| Compound | Space group | Case | Functional | Seebeck coefficient with 10²⁰ electrons per cm³ at 300 K from the bands alone [μV/K] | Seebeck coefficient with 10²⁰ holes per cm³ at 300 K from the bands alone [μV/K] |
|---|---|---|---|---|---|
| monoclinic Sr3Ga2As4 | C2/c | temperature: 300, doping: 20 | a constant relaxation time in r²SCAN with spin-orbit coupling | -105 | 61 |